first transition state for In–O bond cleavage in In(OH)$_{2}$(H$_{2}$O)-OIn(OH)$_{2}$(H$_{2}$O) (In$_{2}$O$_{3}$ cluster model) by H$_{2}$SO$_{4}$ in water, 3 further explicit waters, etchant at 1 mol/L, its parts already together, a path on which the metal first binds the new group; at this point: In-O forms | B3LYP-D4/C-PCM | internuclear distance of the nascent In–O bond: 2.755 angstrom
amorphous oxide of In and Zn in the atomic ratio 2:1, In atom (neighbours O at 2.10, 2.20, 2.25, 2.27 and 2.42 Å; H at 1.80 Å; nearest metal In at 3.02 Å; 1.8 Å from the defect) at interstitial H (charge -1; as H on metal; nearest metals In at 1.8 Å, In at 1.9 Å, Zn at 2.9 Å, In at 3.0 Å and In at 3.2 Å) | HSE06 ΔSCF on r²SCAN geometries (remark: not checked against measurements; a learned potential made the glass; usually not the lowest form at this charge; without the cell's charged background, about 0.2 eV higher per unit of positive charge) | XPS chemical shift ΔE$_{b}$ of the In 3d level relative to its mean in the defect-free film: 0.16 eV